r²SCAN run on cubic BAs [F-43m], indium-for-boron substitution finished: distance from the In atom to its nearest neighbour, As (charge 0) = 2.38 Å, displacement of the In atom from the lattice site (charge 0) = 0.05 Å